Computed values

## rhombohedral B5PAsSb3 (R3m), biaxially strained by +1.5% in the (10-10) plane, cell otherwise fixed
optB86b-vdW results
calculated bandgap: 0.43 eV

## trigonal Zn2STe (P3m1), -1.2% equibiaxial strain in (11-20)
PET-OMat-S (machine-learned potential) results
lowest optical phonon frequency at Γ (imaginary shown as negative): 27.52 1/cm

## monoclinic Ta2NbRu6Pt3 (C2/m), at 2 gigapascals
SevenNet-0 (machine-learned potential) results
remark: without LO-TO splitting
highest-frequency Γ mode without LO–TO splitting: 193 1/cm

## trigonal CoPd2Si6 (P-3m1), constrained to the CoNi2Si6 lattice
LDA results
calculated bandgap: 0.00 eV

## tetragonal CsRbGeF4Br2 (I-4m2)
HSE12s results
Hill shear modulus: 4.56 GPa
Young's modulus (Voigt–Reuss–Hill average): 12.24 GPa
highest Γ-point phonon frequency of the simulation cell: 606.8 1/cm
enthalpy of mixing ΔH_mix from the I4/mmm end members Rb2GeF4Br2 and Cs2GeF4Br2: 4.717 meV/atom
Voigt-Reuss-Hill Poisson ratio ν_VRH: 0.344
longitudinal sound velocity vl (polycrystalline): 2.324 km s⁻¹

## LuGaAl2Se6 (R3m)
PBEsol results
average volume per atom: 24.2 Å³ per atom

## monoclinic InGa3As3N (Pm), +3.6% axial strain in the [001] direction
PET-MAD-S 1.6 (machine-learned potential) results
remark: without LO-TO splitting
highest-frequency Γ mode without LO–TO splitting: 530 1/cm

## Mg3PdZn2 (P4/mmm)
HSE06 results
remark: doubtful: it includes the strain energy of another functional's geometry
E_form: -0.36 eV atom⁻¹

## wurtzite magnesium telluride (P63mc), biaxially strained by +3% in the (0001) plane, cell otherwise fixed
MVS results
calculated bandgap: 3.66 eV
lab value: unstrained MgTe (β, wurtzite, P63mc): band gap 3.49 eV (direct)

## orthorhombic Na2PtSe2 (Cmc21), +2.4% [010] uniaxial strain, lateral dimensions fixed
r2SCAN results
calculated bandgap: 1.16 eV

## rhombohedral Pb3CdSSe3 (R3m)
LDA results
remark: doubtful: it includes the strain energy of another functional's geometry
E_form: -0.51 eV atom⁻¹

## rhombohedral RuIr4 (R-3m)
PBEsol results
electronic DOS in a window of about ±0.2 eV centered on the Fermi energy: 0.893 states/eV per atom
Hill shear modulus: 244.4 GPa
Young's modulus (Voigt–Reuss–Hill average): 604.0 GPa
C11: 738.6 GPa
C12: 220.7 GPa
C13: 188.2 GPa